{"compound": "near-interface Ge dangling bond with three Ge back-bonds at GeO2/Ge(001) in model 2", "system": "0.0 Å deep in Ge, measured from interface 2", "method": "HISS", "remark": "one site in one model; the same calculation in HSE06 failed its lab check on Si and SiC", "ε(0/-1) − E_VBM, Ge [eV]": 0.26}